Calculated properties

rev-vdW-DF2 predicts that Mo2W2SeTe7 (Cm, no. 8) (+2% biaxial strain in the (100) plane) has an average volume per atom of 25.6 Å³ per atom. LDA gives PtPdRb2O4 (Amm2, no. 38) (-2.4% biaxial strain in the (100) plane) an average volume per atom of 18.9 Å³ per atom.